Simulation summary

formula	space group	system	method	remark	result
tetragonal VAgGa	P4/nmm	-	AM05	-	density of states within about 0.2 eV of the Fermi energy 0.492 states/eV per atom
orthorhombic Ti$_{2}$VSi$_{3}$	Amm2	(100) biaxial strain, ε = +1.6%	TPSS	-	density of states within about 0.2 eV of the Fermi energy 0.667 states/eV per atom
LaCoIn5	P4/mmm	-	r²SCAN+rVV10	-	density of states within about 0.2 eV of the Fermi energy 0.367 states/eV per atom
orthorhombic Ta$_{3}$Ru$_{4}$Cu	Pmmm	under uniaxial strain of +1.5% in the [001] direction	HISS+SOC	-	density of states within about 0.2 eV of the Fermi energy 0.085 states/eV per atom; strain energy 3.295 meV/atom; stress along the uniaxial loading direction (positive for tension) 4.803 GPa
Ni5AlAs	P4/mmm	-	BEEF-vdW	-	density of states within about 0.2 eV of the Fermi energy 0.229 states/eV per atom
orthorhombic NbCr$_{2}$C$_{2}$N	Amm2	with the lattice vectors of NbW$_{2}$C$_{2}$N	HSE06	-	density of states within about 0.2 eV of the Fermi energy 0.142 states/eV per atom
Ta2NbMo5	C2/m	-	r²SCAN+SOC	-	density of states within about 0.2 eV of the Fermi energy 0.481 states/eV per atom
rhombohedral V$_{2}$S$_{3}$	R$\bar{3}$c	under an applied pressure of 6 GPa	HSE06	-	density of states within about 0.2 eV of the Fermi energy 0.182 states/eV per atom
orthorhombic Nb$_{3}$VCN$_{2}$	Immm	-	optB86b-vdW	-	density of states within about 0.2 eV of the Fermi energy 0.549 states/eV per atom
orthorhombic NbW$_{3}$	Immm	under an applied pressure of 4 GPa	HISS	-	density of states within about 0.2 eV of the Fermi energy 0.289 states/eV per atom; avg. Fermi velocity v$_{F}$ 9.066 10⁵ m/s
hexagonal PtAg	P$\bar{6}$m2	-	MS2	-	density of states within about 0.2 eV of the Fermi energy 0.395 states/eV per atom; avg. Fermi velocity v$_{F}$ 8.776 10⁵ m/s
Mg2La3In	Cmmm	-	optB88-vdW	-	density of states within about 0.2 eV of the Fermi energy 1.062 states/eV per atom
cubic MgGaPd$_{2}$	Fm$\bar{3}$m	-	rSCAN	-	density of states within about 0.2 eV of the Fermi energy 0.373 states/eV per atom; avg. Fermi velocity v$_{F}$ 9.166 10⁵ m/s
tetragonal CaAg$_{2}$GaS$_{4}$	I$\bar{4}$2m	with the lattice vectors of SrAg$_{2}$GaS$_{4}$	WC	-	density of states within about 0.2 eV of the Fermi energy 0.343 states/eV per atom
Pd5SnSe2	I4/mmm	-1.5% biaxial strain in the (001) plane	r²SCAN+D3(BJ)-ATM	-	density of states within about 0.2 eV of the Fermi energy 0.359 states/eV per atom; strain energy 3.807 meV/atom; mean in-plane stress (negative in compression) -2.451 GPa
tetragonal Mn$_{4}$BC	I422	-	WC	-	density of states within about 0.2 eV of the Fermi energy 1.122 states/eV per atom
SrPdAg4	P-6m2	-3% biaxial strain in the (10-10) plane, other dimensions held	r2SCAN	-	density of states within about 0.2 eV of the Fermi energy 0.271 states/eV per atom; strain energy 25.36 meV/atom; mean in-plane stress (negative in compression) -7.046 GPa
tetragonal TaIr	P4/mmm	-	HSE12	-	density of states within about 0.2 eV of the Fermi energy 0.574 states/eV per atom; avg. Fermi velocity v$_{F}$ 7.837 10⁵ m/s
rock-salt TiN	Fm$\bar{3}$m	(111) biaxial strain, ε = +2%	LAK	-	density of states within about 0.2 eV of the Fermi energy 0.445 states/eV per atom; avg. Fermi velocity v$_{F}$ 6.754 10⁵ m/s; strain energy 14.53 meV/atom; mean in-plane stress (negative in compression) 10.98 GPa
tetragonal Ag$_{2}$ZnAsS$_{4}$	I$\bar{4}$2m	-	r²SCAN+SOC	-	density of states within about 0.2 eV of the Fermi energy 0.329 states/eV per atom
HfTiSi	P4/nmm	-	N12	-	density of states within about 0.2 eV of the Fermi energy 0.843 states/eV per atom
MoSeTe	P-3m1	-	rVV10	-	density of states within about 0.2 eV of the Fermi energy 0.489 states/eV per atom
monoclinic ordered Zn$_{0.5}$Hg$_{0.5}$BiAs	Pm	-	PBEsol	-	density of states within about 0.2 eV of the Fermi energy 0.399 states/eV per atom
TiV2Ru	Immm	-	HSE12s	-	density of states within about 0.2 eV of the Fermi energy 0.445 states/eV per atom; avg. Fermi velocity v$_{F}$ 5.648 10⁵ m/s
hexagonal Sc$_{3}$Pd$_{2}$Zn$_{3}$Si	P$\bar{6}$2m	-	TM	doubtful	density of states within about 0.2 eV of the Fermi energy 0.475 states/eV per atom
trigonal TiPtTe$_{4}$	P$\bar{3}$m1	-	BEEF-vdW	-	density of states within about 0.2 eV of the Fermi energy 0.481 states/eV per atom
rhombohedral Ta$_{2}$W$_{3}$Mn	R$\bar{3}$m	with the lattice vectors of Ta$_{2}$V$_{3}$Mn	AM05	-	density of states within about 0.2 eV of the Fermi energy 1.218 states/eV per atom
BaScSb	P4/nmm	-	PBEsol	-	density of states within about 0.2 eV of the Fermi energy 1.483 states/eV per atom; polycrystalline shear modulus in the Voigt-Reuss-Hill approximation 12.21 GPa; modulus of elasticity (Hill average) 31.50 GPa; elastic tensor component C$_{11}$ 56.98 GPa; elastic tensor component C$_{12}$ 30.12 GPa; elastic tensor component C$_{13}$ 17.52 GPa
tetragonal SrTaPt	P4/nmm	-	MS0	-	density of states within about 0.2 eV of the Fermi energy 0.756 states/eV per atom
tetragonal W$_{2}$IrRu	P4/mmm	-	WC	-	density of states within about 0.2 eV of the Fermi energy 0.764 states/eV per atom; avg. Fermi velocity v$_{F}$ 5.589 10⁵ m/s
Pt3Ag	P-6m2	-	TM	-	density of states within about 0.2 eV of the Fermi energy 1.081 states/eV per atom; avg. Fermi velocity v$_{F}$ 4.287 10⁵ m/s
Co7Al2	P-3m1	-	r2SCAN	-	density of states within about 0.2 eV of the Fermi energy 0.806 states/eV per atom; electron spin polarization in an energy window around E$_{F}$ -61.70 %; polycrystalline shear modulus in the Voigt-Reuss-Hill approximation 98.30 GPa; modulus of elasticity (Hill average) 249.2 GPa; elastic tensor component C$_{11}$ 344.4 GPa; elastic tensor component C$_{12}$ 121.8 GPa